Calculated properties

When Hf2ZrNbN4 (space group P-6m2) is calculated with PBEsol, the formation energy is -1.70 eV per atom.